First-principles data

[HSE06+D3(BJ)] TiSnS3Se (Cm, No. 8), free-standing 2D crystal, 2-layer-thick film (remark: doubtful): E_vac − E_VBM = 6.69 eV
[DFT (LDA)] PbSnS2 (P21/c, No. 14), free-standing 2D crystal, 2-layer-thick film: E_vac − E_VBM = 4.72 eV
[HISS] Li2PbF6 (P-31m), (11-20) surface, 7.6 Å film: E_vac − E_VBM = 10.04 eV
[PBEsol+D3(BJ)] SrMgSn (Pnma, No. 62), (001)-oriented surface, 13.1 Å thin film: E_vac − E_VBM = 1.72 eV
[HSE03] CuCd2GaS4 (Cm), (010) surface, 5.8 Å film: E_vac − E_VBM = 5.55 eV
[GAM] ordered Hg0.6Zn0.4Se0.4Te0.6 (Cm, No. 8), (010)-oriented surface, 8.7 Å thin film: E_vac − E_VBM = 5.08 eV
[HSE12s+SOC] Si4CGe3 (I-42m, No. 121), (100)-oriented surface, 13.1 Å thin film: E_vac − E_VBM = 5.04 eV
[HSE06+D3(BJ)] Ca2HgBr6 (C2/m), sheet, 1 layer: E_vac − E_VBM = 7.91 eV